We ran transition-state theory on HSE06-D3(BJ)//r²SCAN+rVV10 on the etch step (*O)SiF3 + HCl(g) + H2O(g) → *OH + H2O(g) + SiClF3(g) (HCl breaking the last Si-O back bond, with H2O as the proton's relay; once the site has reacted with 1 HF) on hydroxylated (0001) surface of α-quartz SiO2 with 9.7 geminal Si-OH groups per nm² (1.44 nm² cell) (remark: r2SCAN+rVV10 missed its lab check on barriers; a proton is already shared or passed in the adsorbed state; the products lie above the transition state) and found that its log10 of the forward rate constant (s⁻¹) at 25 °C, starting from the adsorbed reactant is -12.8, its log10 of the forward rate constant (s⁻¹) at 250 °C, starting from the adsorbed reactant is -2.5 and its log10 of the forward rate constant (s⁻¹) at 600 °C, starting from the adsorbed reactant is 3.0.
We ran transition-state theory on RPBE//r²SCAN+rVV10 on the reaction BCl2* → BCl* + Cl* (decomposition of an adsorbed fragment; the group's Cl moves to a surface Si atom that is two bonds from its site, and its B atom bonds to a surface Ge atom that is two bonds from its site) at the two atoms of one dimer (Si-BCl2 and Si-Cl) on otherwise clean 2×1 surface of fully strained Si0.5Ge0.5(001) on Si, in-plane strain −2.0% (2.36 nm² cell) (remark: r2SCAN+rVV10 missed its lab check on barriers; a state with two lone dangling bonds may have a lower, spin-polarized form; one random arrangement of the alloy) and found that its log k (base 10, s⁻¹) relative to the beginning of the reaction pathway, T = 400 °C is 7.1, its log k (base 10, s⁻¹) relative to the beginning of the reaction pathway, T = 600 °C is 8.4, its log k (base 10, s⁻¹) relative to the beginning of the reaction pathway, T = 800 °C is 9.2 and its log k (base 10, s⁻¹) relative to the beginning of the reaction pathway, T = 1000 °C is 9.8.
We ran transition-state theory on r²SCAN+rVV10 on the etch step (*Si)2(*SiH)SiH + HF(g) + H2O(g) → (*Si)(*SiH)SiHF + *SiH + H2O(g) (HF breaking the Si-Si back bond, with H2O as the proton's relay) on dimer-reconstructed Si(100)-(2×1) surface with each dimer atom capped by one H (1.18 nm² cell) (remark: this method missed its lab check on barriers) and found that its base-10 logarithm of the forward rate constant in s⁻¹ at 25 °C, with the adsorbed state as the initial state is -13.2, its base-10 logarithm of the forward rate constant in s⁻¹ at 250 °C, with the adsorbed state as the initial state is -2.9 and its base-10 logarithm of the forward rate constant in s⁻¹ at 600 °C, with the adsorbed state as the initial state is 2.5.
When the etch step (*N)SiF3 + HF(g) + NH3(g) → *NH + NH3(g) + SiF4(g) (HF breaking the last Si-N back bond, with NH3 as the proton's relay; once the site has reacted with 2 HF) on amorphous Si3N4 surface with 4.3 F/nm² and 4.3 NH/nm² (at the Si that starts bonded to F at 1.57, F at 1.58, F at 1.58 and N at 1.67 Å, whose 1.67 Å bond breaks, 1.16 nm² cell) is calculated with transition-state theory on rev-vdW-DF2//r²SCAN+rVV10 (remark: r2SCAN+rVV10 missed its lab check on barriers; its edge-sharing tetrahedra may be unusually reactive; one patch of a glass that a learned potential made; one site of one small amorphous model; the products lie above the transition state; the surface is metastable, as it has a lower form), the log10 of the forward rate constant (s⁻¹) at 25 °C, starting from the adsorbed reactant is 0.9, the log10 of the forward rate constant (s⁻¹) at 250 °C, starting from the adsorbed reactant is 5.2 and the log10 of the forward rate constant (s⁻¹) at 600 °C, starting from the adsorbed reactant is 7.5.